First-principles data

[SevenNet-0 (machine-learned potential)] tetragonal diindium trioxide in P4̄m2, #115: total energy with respect to the Ia3̄ structure = 307.7 meV/atom